DFT results

crystal & space group & system & theory & result \\
\hline
Al5 Cu3 Ni1 Rh1 & P4mm & +2% biaxial strain in the (100) plane, other dimensions held & r2SCAN & mean NN distance 2.569 angstrom; distance from aluminum to the closest atom in its first coordination shell 2.508 angstrom; longest center-to-vertex distance in the Al coordination polyhedron 3.031 angstrom \\
Bi2 Cs3 Rb3 & P3m1 & -0.8% biaxial strain in the (0001) plane & PBEsol & atomic volume 52 Å³/atom \\